DFT results

With r2SCAN meta-GGA, we obtain for rhombohedral K₃Na₃La₄O₉ (space group R3m) an E_f of -2.58 eV atom⁻¹. Calculations on triclinic RuSi₄P₄ (space group P1) with r2SCAN+rVV10 yield a crystal density of 3.72 g cm⁻³, a formation energy with respect to competing phases of -85 meV/atom and an energy of cohesion of 4.88 eV atom⁻¹. With r2SCAN+rVV10, we obtain for rhombohedral Sc₂CBr₂ (space group R3̄m) an exfoliation energy of 16.5 meV/Å². With r2SCAN meta-GGA, we obtain for HfO2: polar orthorhombic HfO2 with 1 C, 1 Ti and 1 H added, and 1 Hf removed, in charge state +1, structure 13159e an energy relative to the initial configuration of -2.21 eV.